First-principles data

TlHg2LiS4 [I-42m] was studied in DFT-PBEsol, where its formation energy equals -0.43 eV per atom. WCo2Si3 [P-4m2] was studied in hybrid DFT (HSE06), where its formation energy equals -0.20 eV per atom. NaGeAs [P63mc] was studied in PET-OMAD-S (machine-learned potential), where its formation energy equals -0.28 eV per atom. Within hybrid DFT (HSE06), Al2Ti6O [Fm-3m] is found to have a formation energy of -0.89 eV per atom. Within SCAN, RbRhS2 [R3m] is found to have a formation energy of -0.92 eV per atom. YN [P63/mmc] was studied in PET-OMat-S (machine-learned potential), where its formation energy equals -1.69 eV per atom. When YN (Fm-3m) is measured, the formation enthalpy is -301 kJ/mol (298 K). Within DFT (r2SCAN), WMgO4 [Cmcm] (remark: doubtful) is found to have a formation energy of -2.60 eV per atom. When WMgO4 (P2/c) is measured, the formation enthalpy is -1515.1 kJ/mol, or -2.6172 eV/atom (298 K). Within MACE-MPA-0 (machine-learned potential), Ti2ZrHfAs2 [I4mm] is found to have a formation energy of -0.94 eV per atom. In4ScLuS8 [C2/m] was studied in DFT (r2SCAN), where its formation energy equals -1.22 eV per atom. Within rMS-RPBEl, Ba2SrZn [P4/mmm] is found to have a formation energy of -0.07 eV per atom. Within hybrid DFT (HSE06), CaZr2Pt2 [I4/mmm] is found to have a formation energy of -0.94 eV per atom. TaFeIrAl [F-43m] was studied in DFT (LDA), where its formation energy equals -0.60 eV per atom. Mg2Rh6C [Fm-3m] was studied in PET-MAD-S 1.6 (machine-learned potential), where its formation energy equals -0.31 eV per atom. VHf2CN2 [Cm] was studied in vdW-DF3-opt1 (remark: doubtful: it includes the strain energy of another functional's geometry), where its formation energy equals -1.09 eV per atom. Ni9Fe2V [Immm] was studied in DFT (r2SCAN) (remark: doubtful), where its formation energy equals -0.12 eV per atom. Sn4AuIr [P4/mmm] was studied in hybrid DFT (HSE06), where its formation energy equals -0.21 eV per atom.